Computed values

Within DD-PBE0 on HSE06 geometries, a Hg_{Ge} center in rutile germanium dioxide (space group P4_2/mnm) (charge +1, spin 1/2, about D2h symmetry, nucleus: Ge with 6 O at 1.83 to 1.91 Å, 3.5 Å from the atom with the most spin, mean of 4 alike) is found to have an e²qQ/h of ⁷³Ge of 26.4 MHz and a net spin within the atom's Voronoi cell of 0.000 electrons.